Task: estimate the r²SCAN result for RhAl (CsCl prototype), Σ5 (310)[001] symmetric tilt GB, Mg on Rh site (one solute per 0.84 nm² of boundary area) (remark: not checked against measurements).
Answer: energy change on moving the solute from a substitutional site in bulk RhAl to the most stable segregation site -1.66 eV

Task: estimate the RPBE result for the Mn_Al substitutional defect at the coincidence interface between RhAl(110) and O-terminated SiO₂(0001) (α-quartz) (1 solute per 1.25 nm², 10:6 surface unit cell match, twist angle 0°, SiO₂ strain 0.9% and -1.1%) (remark: not checked against measurements; an idealized interface, with no sites tried inside the SiO2; the partner has distorted).
Answer: energy change on moving the solute from a substitutional site in bulk RhAl to the most stable segregation site 0.40 eV